Within DFT (PBEsol), Ti4HgPbC2 (space group P-6m2) is found to have a DOS within ~0.2 eV of E_F of 0.407 states/eV per atom.

Within DFT (PBE), In3Al2As2Sb3 (space group R3m) (-2% biaxial strain in the (0001) plane) is found to have a cell volume per atom of 30.2 Å³ per atom.